First-principles data

C on O's site next to La on Hf's site in monoclinic HfO2 (space group P21/c) (in its lowest form at each charge) was studied in r2SCAN (remark: not checked against measurements), where its relaxation volume (charge -1, Fermi level at the valence band top) equals 17.7 Å³, its relaxation volume (charge -1, Fermi level at the conduction band bottom) equals 16.8 Å³, its slope of the formation energy with tensile biaxial strain in the (001) plane (charge -1, Fermi level at the valence band top) equals -295 meV/% and its slope of the formation energy with tensile strain under uniaxial stress along [100] (charge -1, Fermi level at the valence band top) equals -76 meV/%.

Within HSE06, Zn on the Al site paired with N on the O site (Zn(Al)–N(O)) in α-Al₂O₃ (ground-state structure at each charge state q) (remark: not checked against measurements) is found to have a relaxation volume (charge 0) of 7.8 Å³.